First-principles data

SevenNet-0 (machine-learned potential) predicts that hexagonal GaInLa [P-6m2] has a lowest zone-centre optic mode frequency (negative when imaginary) of -42.71 cm-1.